First-principles data

Q: What does r²SCAN give for Ge3N2 (space group No. 166) (remark: doubtful; without LO-TO splitting)?
A: The highest phonon wavenumber at q = 0 (without LO–TO splitting) is 568 cm⁻¹.